Computed values

reaction AlH₂(g) + e⁻ → AlH⁻(g) + H(g) by B2GP-PLYP-D3(BJ)//ωB97X-D3(BJ) (remark: not checked against measurements) → thermochemical threshold at 0 K 1.93 eV
gas-phase dissociative electron attachment e⁻ + BH2Me → BHMe + H⁻ by r2SCAN-D4//ωB97X-D3(BJ) (remark: not checked against measurements) → thermochemical threshold at 0 K 3.54 eV
reaction SiH₂(CO)(g) + e⁻ → SiH₂⁻(g) + CO⁺(g) + e⁻ by PBE0-D3(BJ)//ωB97X-D3(BJ) (remark: not checked against measurements) → thermochemical threshold at 0 K 14.08 eV
gas-phase dissociative ionization e⁻ + SiH(vinyl) → Si(vinyl)⁺ + H + 2 e⁻ by r2SCAN-D4//ωB97X-D3(BJ) (remark: not checked against measurements) → thermochemical threshold at 0 K 9.97 eV
reaction Ru(CO)₂(PH₃)(g) + e⁻ → Ru(CO)₂⁻(g) + PH₃⁺(g) + e⁻ by CCSD(T)//ωB97X-D3(BJ) (remark: not checked against measurements) → thermochemical threshold at 0 K 9.92 eV
the gas-phase dissociative ionization e⁻ + HfCl3(OSiH3) → HfCl3⁺ + SiH3O + 2 e⁻ by PBE0-D3(BJ)//ωB97X-D3(BJ) (remark: not checked against measurements) → thermochemical threshold at 0 K 13.68 eV
gas-phase ion-pair formation e⁻ + IO → O⁻ + I⁺ + e⁻ by CCSD(T)//ωB97X-D3(BJ) (remark: not checked against measurements) → thermochemical threshold at 0 K 11.09 eV
fragmentation of an isolated Co₂(CO)₈ molecule into Co(CO)₄⁻ and Co(CO)₄ upon electron attachment by ωB97M-V//ωB97X-D3(BJ) (remark: not checked against measurements) → thermochemical threshold at 0 K -1.69 eV
the gas-phase dissociative ionization e⁻ + GeCl2(OEt) → GeCl2 + OEt⁺ (rearranged) + 2 e⁻ by ωB97M-V//ωB97X-D3(BJ) (remark: not checked against measurements) → thermochemical threshold at 0 K 7.86 eV
electron-impact dissociative attachment of SiCl₃I gas forming SiCl₂I and Cl⁻ by B2GP-PLYP-D3(BJ)//ωB97X-D3(BJ) (remark: not checked against measurements) → thermochemical threshold at 0 K 0.95 eV
gas-phase dissociative ionization e⁻ + SiMe(OEt)3 → Si(OEt)3 + CH3⁺ + 2 e⁻ by r2SCAN-D4//ωB97X-D3(BJ) (remark: not checked against measurements) → thermochemical threshold at 0 K 13.94 eV
gas-phase electron-impact dissociative ionization Ta(OH)₂ + e⁻ → OH⁺ + Ta(OH) + 2e⁻ by PBE0-D3(BJ)//ωB97X-D3(BJ) (remark: not checked against measurements; a ground state's spin is unsure) → thermochemical threshold at 0 K 18.74 eV
electron-impact dissociative attachment of SeCl(SH) gas forming Se(SH) and Cl⁻ by CCSD(T)//ωB97X-D3(BJ) (remark: not checked against measurements) → thermochemical threshold at 0 K -1.17 eV
reaction CHBrI(g) + e⁻ → CBrI⁻(g) + H(g) by ωB97M-V//ωB97X-D3(BJ) (remark: not checked against measurements) → thermochemical threshold at 0 K 1.77 eV
the gas-phase dissociative ionization e⁻ + SiF2I → SiF2⁺ + I + 2 e⁻ by PBE0-D3(BJ)//ωB97X-D3(BJ) (remark: not checked against measurements) → thermochemical threshold at 0 K 12.00 eV
gas-phase dissociative ionization e⁻ + CoCp(CO)(N2) → CoCp(N2)⁺ + CO + 2 e⁻ by PBE0-D3(BJ)//ωB97X-D3(BJ) (remark: not checked against measurements; a ground state's spin is unsure) → thermochemical threshold at 0 K 8.04 eV